DFT results

Crystal  Case  Theory  Remark  Result
amorphous InGaZnO4  O atom (bonded to 1 In and 2 Ga at 1.87 to 2.29 Å), defect-free, quenched sample 4  HSE06 on r²SCAN geometries  such values missed their lab check; a learned potential made the glass  C_Q(¹⁷O) 5.02 MHz
α-cristobalite SiO2(101) surface with 4.9 single silanol groups per nm²  band of the Si-O stretch of O bonded to Hf and Si (mixed with the Hf-O stretch of O bonded to Hf and Si; one mode per cell) at the reacting site after the step O-H* + HfBr4 → O-HfBr3* + HBr, supercell cross-section 1.6 nm²  GGA-PBEsol  such values missed their lab check in r2SCAN+rVV10; the product may have lower forms  harmonic vibrational frequency 1004 cm⁻¹